DFT results

| formula | symmetry | system | functional | electron affinity [eV] | expt. |
|---|---|---|---|---|---|
| chalcopyrite CuInS2 | - | (110) facet, 5.9 Å thick film | DFT (PBEsol) | 4.38 | CuInS2 (chalcopyrite, I-42d): electron affinity 4.04 eV |
| alpha-LiAlO2 | R-3m | (11-20) surface, 8.5 Å film | DFT (PBEsol) | 2.40 | - |
| zincblende MgSe | - | (110) facet, 4.2 Å thick film | HSE06@PBE | 3.02 | - |
| GaAl4PSb4 | R3m | (11-20) surface, 8.5 Å film | DFT (PBE) | 3.98 | - |
| Pb3SSeTe | I4mm | (100) facet, 8.7 Å thick film | DFT (PBEsol) | 3.96 | - |
| half-Heusler YPtSb | - | (110) facet, 9.2 Å thick film | HSE06 hybrid DFT | 3.50 | - |
| BN | Fmm2 | nanosheet, layer count 2 | rev-vdW-DF2 | 1.83 | BN (cubic, F-43m): electron affinity -0.3 eV |
| In2PAs | R3m | (11-20) surface, 6.4 Å film | DFT (PBE) | 4.42 | - |